First-principles data

crystal	symmetry	theory	result
Zr8C3ON4	R-3m	r2SCAN	CIELAB lightness L* 81; CIE a* 2; CIELAB b* (+ yellow, − blue) 48; C* 48
Nb3GeB	Cmcm	r2SCAN	CIELAB lightness L* 76; CIE a* 1; CIELAB b* (+ yellow, − blue) 3; C* 3
CuCrO2	R-3m	r2SCAN+U	total magnetic moment per atom 0.00 μB/atom
orthorhombic K3Fe2Se4	Pnma	r2SCAN+rVV10	C44 12.0 GPa; C55 14.6 GPa; C66 13.9 GPa
orthorhombic PtGeO4	Cmmm	r2SCAN	minimum germanium–oxygen bond distance d_min 1.88 Å; minimum platinum–oxygen bond distance d_min 1.99 Å
triclinic Ni2CoTi3(PO4)6	P1	HSE06	calculated direct gap E_g^dir 2.46 eV
Sr2Rh3PtBi4	P-4m2	r2SCAN+rVV10	bare intraband plasma frequency ħω_p 4.04 eV; lowest bare plasma energy over all polarisations 2.36 eV; lowest volume plasmon energy E_p 13.60 eV; plasmonic figure of merit −ε′/ε″ at 633 nm 0.24; opaque-surface solar absorptance α_sol 43 %; daylight transmittance of a 10 nm film 42 %
BaZnFeF7	P21/c	r2SCAN+U	Zn quadrupolar coupling constant C_Q (absolute value) 12.7 MHz; frequency of the uppermost Zn NQR line 3.81 MHz; EFG tensor eigenvalue V_zz for Fe -1.94 ×10²¹ V/m²; Fe quadrupolar asymmetry parameter η_Q 0.19